Simulation summary

F on O's site in a stack of amorphous HfO2 between TiN(001) electrodes, 4.5 Å from the electrode's outer plane at interface 1, in the amorphous HfO2, at a site bonded to 3 Hf, 8.6×10¹³ per cm² / LAK (remark: one site in one model; includes a wider rearrangement of the stack; not checked against measurements) / E_form (EF = electrode Fermi level, μ referenced to molecular F2 and O2): -0.62 eV